{"formula": "rhombohedral Al4C3", "sg": "R-3m, no. 166", "case": "+4.5% biaxial (0001) strain at constant perpendicular cell length", "xc": "DFT-PBEsol", "direction-averaged hole mass m_h (harmonic mean) [m_0]": 0.623}
{"formula": "cubic Fe5Mo3", "sg": "Im-3m, no. 229", "case": "+3.6% biaxial (111) strain at constant perpendicular cell length", "xc": "DFT-PBE", "average nearest-neighbor distance [Å]": 2.571, "minimum distance from Mo to its nearest neighbors [Å]": 2.571, "maximum first-shell bond length around molybdenum [Å]": 2.653}
{"formula": "orthorhombic PtGa4", "sg": "Ccce, no. 68", "xc": "PET-MAD-S 1.6 (machine-learned potential)", "remark": "doubtful: it relaxed to a cell whose proportions differ from the given one's by over 8%", "Hill shear modulus [GPa]": 20.77, "VRH-averaged elastic modulus E [GPa]": 57.55, "Poisson's ratio ν_H in the Hill approximation": 0.386, "longitudinal sound speed in the polycrystalline material [km/s]": 3.629, "v_t (polycrystal) [km/s]": 1.565, "Debye temperature from elastic constants [K]": 198.8}
{"formula": "tetragonal MnFe2Al", "sg": "I4/mmm, no. 139", "xc": "DFT (LDA)", "remark": "doubtful: it includes the strain energy of another functional's geometry", "ΔH_f [eV/atom]": -0.2}